2H-WSe2 (P63/mmc) doped on the Se site to S/(S + Se) = 6.25% (2.0×10²¹ cm⁻³) (bulk layered material, neutral dopants in a periodic supercell, r2SCAN+rVV10 lattice constants of the pristine host) was studied in r2SCAN+rVV10 (remark: not checked against measurements), where its direction-averaged linear strain of the lattice at zero stress equals -0.241 %, its fractional change in the c lattice constant if the supercell were relaxed equals -0.191 %, its lattice strain ε⊥c for an unconstrained cell equals -0.266 %, its dopant lattice expansion coefficient β = (Δa/a)/N equals -1.19 Å3 and its calculated bandgap shift caused solely by the dopants' lattice strain equals -0.007 eV. Within r2SCAN meta-GGA, bulk BP (F-43m) in which Ge substitutes for 6.25% of the P (N_Ge = 2.7×10²¹ cm⁻³) (periodically repeated neutral dopants, lattice constants fixed at the undoped r2SCAN values) (remark: not checked against measurements) is found to have a direction-averaged linear strain of the lattice at zero stress of 0.317 %, a dopant lattice expansion coefficient β = (Δa/a)/N of 1.18 Å3 and a calculated bandgap shift caused solely by the dopants' lattice strain of 0.013 eV. silicon (space group Fd-3m) substitutionally doped with cadmium to 3.9×10²⁰ atoms/cm³ (0.781 atomic percent) (periodically repeated neutral dopants, lattice constants fixed at the undoped r2SCAN values) was studied in r2SCAN meta-GGA, where its direction-averaged linear strain of the lattice at zero stress equals 0.127 % and its dopant lattice expansion coefficient β = (Δa/a)/N equals 3.28 Å3. Within r2SCAN meta-GGA, heavily Bi-doped ZnO (P6₃mc) at a doping level of 5.9×10²⁰ cm⁻³ (1.39% of Zn replaced) (periodically repeated neutral dopants, lattice constants fixed at the undoped r2SCAN values) (remark: not checked against measurements) is found to have a direction-averaged linear strain of the lattice at zero stress of 0.316 %, a fractional change in the c lattice constant if the supercell were relaxed of 0.394 %, a lattice strain ε⊥c for an unconstrained cell of 0.277 %, a dopant lattice expansion coefficient β = (Δa/a)/N of 5.37 Å3 and a calculated bandgap shift caused solely by the dopants' lattice strain of -0.016 eV. Within r2SCAN+rVV10, 2H-MoTe2 (P63/mmc) substitutionally doped with germanium to 5.4×10²⁰ cm⁻³ (2.08% of the tellurium sites) (bulk layered material, neutral dopants in a periodic supercell, r2SCAN+rVV10 lattice constants of the pristine host) (remark: not checked against measurements) is found to have a direction-averaged linear strain of the lattice at zero stress of 0.007 %, a fractional change in the c lattice constant if the supercell were relaxed of -0.202 %, a lattice strain ε⊥c for an unconstrained cell of 0.112 %, a dopant lattice expansion coefficient β = (Δa/a)/N of 0.13 Å3 and a calculated bandgap shift caused solely by the dopants' lattice strain of -0.014 eV. 3.0×10²¹ cm⁻³ V-doped SiC (polytype 4H, P63mc, Si-site dopant fraction 6.25%) (periodic array of neutral dopants, site beside 4 C (quasi-cubic), at the undoped r2SCAN lattice) was studied in r2SCAN meta-GGA (remark: not checked against measurements), where its direction-averaged linear strain of the lattice at zero stress equals 0.387 %, its fractional change in the c lattice constant if the supercell were relaxed equals 0.336 %, its lattice strain ε⊥c for an unconstrained cell equals 0.412 %, its dopant lattice expansion coefficient β = (Δa/a)/N equals 1.28 Å3 and its calculated bandgap shift caused solely by the dopants' lattice strain equals 0.005 eV. MgZnO2 in space group Pmc2₁ with 3.12% Sn substitution on the Mg sublattice, 6.6×10²⁰ cm⁻³ (ordered alloy, neutral dopants in a periodic supercell, undoped r2SCAN lattice parameters) was studied in r2SCAN meta-GGA (remark: not checked against measurements), where its direction-averaged linear strain of the lattice at zero stress equals 0.236 %, its a-axis strain for a fully relaxed cell equals 0.117 %, its εb, dopant-induced strain along b with the cell relaxed equals 0.124 %, its fractional change in the c lattice constant if the supercell were relaxed equals 0.467 %, its dopant lattice expansion coefficient β = (Δa/a)/N equals 3.57 Å3 and its calculated bandgap shift caused solely by the dopants' lattice strain equals -0.027 eV. Within r2SCAN meta-GGA, bulk AlAs (F-43m) in which Ge substitutes for 6.25% of the As (N_Ge = 1.4×10²¹ cm⁻³) (periodically repeated neutral dopants, lattice constants fixed at the undoped r2SCAN values) (remark: not checked against measurements) is found to have a direction-averaged linear strain of the lattice at zero stress of 0.125 %, a dopant lattice expansion coefficient β = (Δa/a)/N of 0.91 Å3 and a calculated bandgap shift caused solely by the dopants' lattice strain of 0.006 eV.